Computed values

[binary-encounter-Bethe (BEB) theory on Hartree-Fock orbitals with an ωB97M-V threshold] gaseous Y(NH2)(NEtMe)2, name: amidobis(ethylmethylamido)yttrium (remark: not checked against measurements): electron-impact total ionization cross section (TICS) at 8 eV = 0.145 Å², electron-impact total ionization cross section (TICS) at 10 eV = 0.901 Å², electron-impact total ionization cross section (TICS) at 12 eV = 2.05 Å², electron-impact total ionization cross section (TICS) at 15 eV = 4.60 Å², electron-impact total ionization cross section (TICS) at 20 eV = 10.5 Å², electron-impact total ionization cross section (TICS) at 30 eV = 19.1 Å²
[binary-encounter-Bethe (BEB) theory on G0W0 levels//ωB97X-D3(BJ)] gaseous WCp2H2, name: bis(cyclopentadienyl)dihydridotungsten (remark: not checked against measurements): electron-impact total ionization cross section (TICS) at 8 eV = 0.790 Å², electron-impact total ionization cross section (TICS) at 10 eV = 1.94 Å², electron-impact total ionization cross section (TICS) at 12 eV = 4.39 Å², electron-impact total ionization cross section (TICS) at 15 eV = 8.45 Å², electron-impact total ionization cross section (TICS) at 20 eV = 15.4 Å², electron-impact total ionization cross section (TICS) at 30 eV = 24.9 Å²
[binary-encounter-Bethe (BEB) theory on Hartree-Fock orbitals with an ωB97M-V threshold] gaseous La(SiMe3)Cl2, name: dichloro(trimethylsilyl)lanthanum (remark: not checked against measurements): electron-impact total ionization cross section (TICS) at 8 eV = 0.0972 Å², electron-impact total ionization cross section (TICS) at 10 eV = 0.798 Å², electron-impact total ionization cross section (TICS) at 12 eV = 1.49 Å², electron-impact total ionization cross section (TICS) at 15 eV = 4.44 Å², electron-impact total ionization cross section (TICS) at 20 eV = 9.99 Å², electron-impact total ionization cross section (TICS) at 30 eV = 17.1 Å²
[binary-encounter-Bethe (BEB) theory on G0W0 levels//ωB97X-D3(BJ)] gaseous InMe(NMe2)2, name: bis(dimethylamido)(methyl)indium (remark: not checked against measurements): electron-impact total ionization cross section (TICS) at 8 eV = 0.0801 Å², electron-impact total ionization cross section (TICS) at 10 eV = 0.842 Å², electron-impact total ionization cross section (TICS) at 12 eV = 1.96 Å², electron-impact total ionization cross section (TICS) at 15 eV = 4.36 Å², electron-impact total ionization cross section (TICS) at 20 eV = 9.89 Å², electron-impact total ionization cross section (TICS) at 30 eV = 17.8 Å²
[binary-encounter-Bethe (BEB) theory on G0W0 levels//ωB97X-D3(BJ)] gaseous Mg(NMe2)2, name: bis(dimethylamido)magnesium (remark: not checked against measurements): electron-impact total ionization cross section (TICS) at 8 eV = 0.0959 Å², electron-impact total ionization cross section (TICS) at 10 eV = 0.963 Å², electron-impact total ionization cross section (TICS) at 12 eV = 1.97 Å², electron-impact total ionization cross section (TICS) at 15 eV = 4.11 Å², electron-impact total ionization cross section (TICS) at 20 eV = 8.78 Å², electron-impact total ionization cross section (TICS) at 30 eV = 15.2 Å²
[binary-encounter-Bethe (BEB) theory on G0W0 levels//ωB97X-D3(BJ)] gaseous Zn(tBu), name: (tert-butyl)zinc (remark: not checked against measurements): electron-impact total ionization cross section (TICS) at 8 eV = 0.222 Å², electron-impact total ionization cross section (TICS) at 10 eV = 0.725 Å², electron-impact total ionization cross section (TICS) at 12 eV = 1.40 Å², electron-impact total ionization cross section (TICS) at 15 eV = 3.00 Å², electron-impact total ionization cross section (TICS) at 20 eV = 6.30 Å², electron-impact total ionization cross section (TICS) at 30 eV = 10.9 Å²
[binary-encounter-Bethe (BEB) theory on G0W0 levels//ωB97X-D3(BJ)] gaseous RuCl(CO)4, name: tetracarbonylchlororuthenium (remark: not checked against measurements): electron-impact total ionization cross section (TICS) at 8 eV = 0.0118 Å², electron-impact total ionization cross section (TICS) at 10 eV = 0.258 Å², electron-impact total ionization cross section (TICS) at 12 eV = 1.21 Å², electron-impact total ionization cross section (TICS) at 15 eV = 3.12 Å², electron-impact total ionization cross section (TICS) at 20 eV = 6.79 Å², electron-impact total ionization cross section (TICS) at 30 eV = 13.2 Å²
[binary-encounter-Bethe (BEB) theory on G0W0 levels//ωB97X-D3(BJ)] gaseous Nb(OH)2, name: dihydroxoniobium (remark: not checked against measurements): electron-impact total ionization cross section (TICS) at 8 eV = 0.260 Å², electron-impact total ionization cross section (TICS) at 10 eV = 1.05 Å², electron-impact total ionization cross section (TICS) at 12 eV = 1.78 Å², electron-impact total ionization cross section (TICS) at 15 eV = 3.25 Å², electron-impact total ionization cross section (TICS) at 20 eV = 5.36 Å², electron-impact total ionization cross section (TICS) at 30 eV = 7.94 Å²